First-principles data

B-tantala (space group C2/c), Ar at an interstitial site (Ar_i); r2SCAN with HSE06 band edges (remark: a lower state may be missing; the carriers may be the host's own; a further charge may be stable); lowest stable charge 0.00 e
the reaction NH3* + I* → NH2* + HI* on Cu(111); r2SCAN+rVV10//rev-vdW-DF2 (remark: the same calculation in rev-vdW-DF2 missed its lab check; only an estimate, as no saddle converged); activation barrier from the separately adsorbed reactants 2.33 eV
intermediate in the gas-phase exchange of ligands between Al(CH3)2Cl and BH3 to give AlH(CH3)Cl and BH2CH3, singlet spin state, old bonds retained alongside the new; PBE0-D3(BJ)//ωB97X-D3(BJ) (remark: not checked against measurements); enthalpy at 298 K relative to the separated reactants -139.2 kJ/mol
HfZrO4 (HZO) (space group Pc), O-site F (F_O), polar orthorhombic phase, Hf and Zr in alternate (001) planes, charge 0, spin 1/2, on the O site with 1 Hf and 2 Zr at a mean 2.11 Å, about C1 symmetry, nucleus: Hf with 7 O at 2.06 to 2.23 Å, 3.38 Å from the atom with the most spin; HSE06; net spin on the atom (in its Voronoi cell) 0.018 electrons; net s spin on the atom (in its PAW sphere) 0.001 electrons; net d spin on the atom (in its PAW sphere) 0.017 electrons
fluorine-modified α-MoO3(010) (7.0 O/nm² of the bare surface replaced, each by 2 F), reaction O(surface) + F2(g) → 2 F(surface) + 1/2 O2(g), surface unit cell of 1.29 nm²; r2SCAN+rVV10 (remark: not checked against measurements; a rebuilt layer, which a real surface needn't reach; the slab may be too thin); mean reaction energy (from zero up to this coverage) -3.61 eV
atomic H adsorbed on bare Mo(110), coverage 0.89 per nm²; vdW-DF2 (remark: the same calculation in r2SCAN+rVV10 missed its lab check); adsorption energy (negative if bound) -2.95 eV; adsorption energy (against half a free H2 molecule) -0.51 eV
amorphous In-Ga-Zn oxide (In:Ga:Zn = 2:1:1), O atom (neighbours Ga at 1.96 Å (which has 5 O), In at 2.03 Å (5 O), In at 2.18 Å (5 O), In at 2.35 Å (6 O)), defect-free, quenched sample 1, 1 eV broadening, energy scale calibrated to ZnO's measured peak; r2SCAN with half a core hole (remark: such values missed their lab check; a learned potential made the glass); onset of the O K-edge absorption (where the cross-section reaches 0.25 Mb) 531.66 eV; centroid of the O K-edge absorption (over 528 to 548 eV) 538.78 eV; peak energy of the O K-edge absorption (1st of 4 peaks) 533.1 eV; peak energy of the O K-edge absorption (2nd of 4 peaks) 536.8 eV; peak energy of the O K-edge absorption (3rd of 4 peaks) 538.8 eV; peak energy of the O K-edge absorption (4th of 4 peaks) 542.9 eV
AlClF2(a) → AlClF(a) + F(a) on RhAl(110)-Al/Rh; harmonic transition-state theory on RPBE//rev-vdW-DF2; log10 of the forward rate constant in s⁻¹ (200 °C) 7.9; log10 of the forward rate constant in s⁻¹ (300 °C) 8.8; log10 of the forward rate constant in s⁻¹ (400 °C) 9.4; log10 of the backward rate constant in s⁻¹ (300 °C, per site at unit coverages) 11.1; log10 of the reaction probability per collision from the gas (300 °C) 0.0
an isolated pair of neutral B and Pd atoms, lowest electronic state found, relative to the separate atoms; scalar-relativistic CCSD(T) (remark: not checked against measurements; less sure, as one determinant describes the pair poorly); interaction energy (0.7 Å apart) 164.7 eV
Ti–O bond cleavage by F⁻ in the titanium silicate cluster model Ti(OH)3-OSi(OH)3 in aqueous solution, extra explicit waters: 3, etchant: 1 M, path: new group binds to the metal first; PBE0-D3(BJ)/SMD//B3LYP-D4 (remark: this method missed its lab check; the metal has fewer neighbors than in many solids, so may react far more easily than its film; the metal may hold too few waters; ωB97M-V's barriers on metals are below measured ones; forms with a further bridge, which can be much lower, were left out); Gibbs energy barrier at 25 °C (largest rise from the reactants or any minimum reached first) 46.5 kJ/mol; log10 of the Eyring rate per bond in s⁻¹ (25 °C, 1 mol/L of etchant) 4.6
reaction Ru(chd)* → Ru* + chd* on Al-terminated RuAl(100) precovered with 9.3 Al per nm², 1.07 nm² cell, chd: 1,3-cyclohexadiene; RPBE//rev-vdW-DF2 (remark: only an estimate, as no saddle converged; the clean surface's value is doubtful); energy of the transition state less that on the clean surface, both relative to the gas -1.28 eV
TiN (titanium mononitride) (space group Fm-3m), O at an interstitial site (O_i), in equilibrium with O2 at 1 bar, compound phases excluded; RPBE on rescaled r2SCAN geometries (remark: not checked against measurements); log10 of the solubility in O atoms per host atom (100 °C) -37.5; log10 of the solubility in O atoms per host atom (400 °C) -23.1; log10 of the solubility in O atoms per host atom (800 °C) -16.3
wurtzite GaN alloyed with Sc at 16.7% of cation sites, with Sc filling contiguous (0001) planes in turn, zero stress, Ga40Sc8N48 supercell, homogeneous polarization switching via the layered hexagonal phase; r2SCAN+rVV10 (remark: this method missed its lab check; real films switch at far lower fields); intrinsic coercive field from the path's steepest slope (forward) 37.4 MV/cm; intrinsic coercive field from the path's steepest slope (backward) 37.4 MV/cm
fluorine-on-oxygen substitutional defect in amorphous indium-gallium-zinc oxide (In:Ga:Zn molar ratio of 4:1:1); HSE06 (remark: a learned potential made the glass; not checked against measurements; some sites trap no further electrons; some of its traps are shallow in r2SCAN, and may ionise in a larger cell); standard deviation over sites of the transition level (+1/-1) 0.37 eV
Cu substituting for W in amorphous Ru46W28N26, arithmetic mean over sites; PBEsol on r2SCAN geometries (remark: not checked against measurements; a learned potential made the glass; only 2 sites gave a value; sites were chosen for an easy hop of the host's atom); binding energy to a neighbouring W vacancy (positive if they attract) -0.20 eV
elementary step CHCHCHC* + O* → CCHCHC* + OH* on Ir(111); optB88-vdW//rev-vdW-DF2 (remark: the same calculation in rev-vdW-DF2 missed its lab check); activation barrier from the separately adsorbed reactants 1.51 eV